Simulation summary

Ga7N3P4 [Cm], Pb substituting for Ga (site 4 of 7), 1 in 21; HSE06; substitutional energy: 3.2 eV